compound; space group; case; theory; remark; net magnetic moment of the simulation cell (spin only) [μB]; maximum local spin moment [μB]
Be3ZnSe4; P-43m; Ag substituting for Zn, 1 in 8; PBEsol+U; doubtful; 0.000; 0.000